First-principles data

1. rhombohedral Ag2PdO3 (R32), (01-18) face: r2SCAN vacuum work function 5.64 eV
2. K2GeH2 (P-1), (010) surface: r2SCAN vacuum work function 2.65 eV
3. hexagonal Hf4CN3 (P63mc), (10-10) face: r2SCAN vacuum work function 2.99 eV
4. cubic Ru3Ge4As3 (Im-3m), (211) face: r2SCAN vacuum work function 4.75 eV
5. monoclinic VB3 (C2/m), (100) face: r2SCAN vacuum work function 5.41 eV
6. trigonal K2H (P-3m1), (01-13) face: r2SCAN vacuum work function 2.19 eV
7. manganese aluminium boride MAB phase (Cmmm), (010) face: PBEsol vacuum work function 4.13 eV
8. cubic PaFeSb (F-43m), (110) face: r2SCAN vacuum work function 3.70 eV